Q: What does r²SCAN give for a (10-2)-oriented α-calcium pentafluoroaluminate surface (F termination above CaAlF3)?
A: The surface energy γ is 0.6 J/m².

Task: estimate the r²SCAN result for a (100)-oriented tetragonal arsenic anhydride surface (2 O termination above As).
Answer: surface energy γ 0.8 J/m²

Q: What does r²SCAN give for a (100)-oriented tetragonal Pd4Nb5P4 surface (I4/m, No. 87) (P termination above Nb and NbPd)?
A: The surface energy γ is 1.7 J/m².

Q: What does r²SCAN give for a (001)-oriented tetragonal Ga2MgSc surface (P4/mmm, No. 123) (half a plane of ScMg termination above 2 Ga)?
A: The surface energy γ is 1.7 J/m².

Q: What does r2SCAN+rVV10 give for a (001)-oriented tetragonal stannic fluoride surface (I4/mmm, No. 139) (half a plane of F termination above SnF2)?
A: The surface energy γ is 0.3 J/m².

Task: estimate the r²SCAN result for a (010)-oriented monoclinic Al3InN4 surface (Cm, No. 8) (Al3InN4 termination above Al3InN4).
Answer: surface energy γ 1.9 J/m²

Q: What does r²SCAN give for a (001)-oriented orthorhombic VBa2N3 surface (Cmce, No. 64) (N termination above Ba)?
A: The surface energy γ is 0.8 J/m².

Q: What does r²SCAN give for the (001) surface of LaCoZn2 (Cmcm) (ending in Zn over LaCo)?
A: The surface energy γ is 1.2 J/m².